First-principles data

| formula | symmetry | theory | orbital moment of the most magnetic atom in PBEsol [μB] |
|---|---|---|---|
| Fe2Pt | #139 | PBEsol with spin-orbit coupling in second variation | 0.042 |
| FePt2 | I4/mmm | PBEsol with spin-orbit coupling in second variation | 0.057 |